First-principles data

formula, symmetry, functional, result
MnSrF₆, "R-3, No. 148", r²SCAN+U, in-plane electron effective mass m*ab 7.2 m₀; c-axis electron effective mass 8.3 m₀
Cd₂Br₃F, "C2/m, No. 12", r²SCAN+rVV10, electron effective mass in a direction tilted 10 degrees from the perpendicular to the ab plane 0.38 m₀; electron effective mass perpendicular to that direction 0.36 m₀
Ir₅Ti₂Ge, "Pbam, No. 55", r2SCAN, Ir–Ge nearest-neighbor distance 2.55 Å; Ti–Ir nearest-neighbor distance 2.65 Å
PdAu2Bi2, C2/m, r2SCAN, L* 85; a* value 0.00; b* value 4; C* 4
Mn₂Sc₅C₇, "Cmmm, No. 65", r2SCAN, maximum sphere-projected spin moment 2.00 μ_B
PtN₄H₁₂Cl₂, "I4/mmm, No. 139", r²SCAN+rVV10, N–H nearest-neighbor distance 1.02 Å; Pt–N nearest-neighbor distance 2.05 Å; H–Cl nearest-neighbor distance 2.32 Å
Pd₅FeS, "P4/mmm, No. 123", HSE06, calculated energy gap 0.00 eV
Mo₅NbTa₄, "P4/mmm, No. 123", r2SCAN, Ta 5d contribution to N(EF) in states per eV per Ta atom 0.37; Nb 4d contribution to N(EF) in states per eV per Nb atom 0.40; Mo 4d contribution to N(EF) in states per eV per Mo atom 0.56
C8H9BrN2O4, P-1, r²SCAN+rVV10, energy above the convex hull 383 meV per atom; cohesive energy per atom 4.64 eV per atom; density 1.92 g/cc
SrGeOSe₂, "P2₁2₁2₁, No. 19", r2SCAN, bulk-to-shear modulus ratio 1.36; longitudinal elastic wave velocity (vl) 3.33 km/s; speed of sound (transverse waves) 2.03 km/s; average acoustic velocity 2.24 km/s; θD 228 K; minimum lattice contribution to the thermal conductivity 0.48 W/mK
K₃Nb₃O₁₂B₂, "P31m, No. 157", r2SCAN, avg. Bader charge (K) 0.87 e; avg. Bader charge (Nb) 2.92 e; avg. Bader charge (B) 2.41 e; avg. Bader charge (O) -1.35 e
CuAcRbO₃, "C2/m, No. 12", r²SCAN+U, atomic volume 17.3 Å³ per atom
Pt₅Co₄, "I4/mmm, No. 139", r2SCAN, volume-specific absorption cross-section σ_abs/V of a small sphere in H₂O (400–700 nm) 12 μm²/μm³; volume-specific absorption cross-section σ_abs/V of a small sphere in H₂O (700–1350 nm) 2.5 μm²/μm³
CsMnInTe3, C2/c, r2SCAN, AFM–PM transition temperature TN 94 K; T_MFA 230 K; asymptotic Curie temperature -241 K; magnon energy bandwidth 24 meV; spin-wave velocity along the fastest direction 11 km/s; lowest magnon velocity 0.07 km/s
RhRuNiNb, "Pmmm, No. 47", r2SCAN, saturation magnetisation μ_0M_s 0.050 T; spin polarization at the Fermi level 16 %
NpNiSr₂S₅, "Cmc2₁, No. 36", r2SCAN, me* 12.00 m₀